formula  symmetry  case  functional  third-order anharmonic force in classically sampled thermal configurations as a percent of the harmonic force  percentage contribution of four-phonon processes to the scattering of heat-carrying phonons  100 × κC/(κP + κC)
SnZnO2  C2/m, no. 12  for T = 300 K  r²SCAN  20  24  16
ZrMnCa2O6  P21/c, no. 14  for T = 600 K  r²SCAN+U  19  15  26